Computed values

r2SCAN+SOC run on rhombohedral Hf2 Mg3 (R-3m) finished: density of states within about 0.4 eV of the Fermi energy = 0.587 states/eV per atom
HSEsol run on rhombohedral As4 Ga4 Hg1 S1 (R3m) finished: computed energy gap = 0.99 eV
PBEsol run on orthorhombic Al3 Ni2 Ru2 Ti1 (Amm2), Co at the Ru position, 12.5% Co finished: density of states within about 0.4 eV of the Fermi energy = 0.475 states/eV per atom
LDA (VWN) run on monoclinic Br3 Cs1 Pd1(110) (C2/c), 6.3 Å film (remark: doubtful: it includes the strain energy of another functional's geometry) finished: γ_surf = 0.15 J/m2
r2SCAN run on Pd3Sb2S2 (I213), neutral B interstitial, 28-atom cell, from the pure elements (remark: doubtful: the cells may differ in a second way, such as a distortion that only some of them made, so their differences needn't come from the stated change) finished: formation energy = 1.76 eV
PBEsol run on monoclinic B2 Sc2 Ta1 (C2/c) finished: average volume per atom = 15.8 A^3/atom
r2SCAN+D3(BJ)-ATM run on trigonal Al4 As3 In2 Sb3 (P3m1), Sn at the Sb position (site 3 of 3), 1 in 12 (remark: doubtful: the moment doesn't fit the electron count, so bands are partly filled on this k-mesh) finished: net magnetic moment of the simulation cell (spin only) = 0.555 Bohr magnetons, largest single-site spin moment (m_max) = 0.089 Bohr magnetons
GAM run on monoclinic Al2 Ga4 P3 Sb3 (Pm), Si at the Ga position (next to 1 P and 3 Sb), 1 in 8 (remark: doubtful) finished: substitution energy = 0.89 eV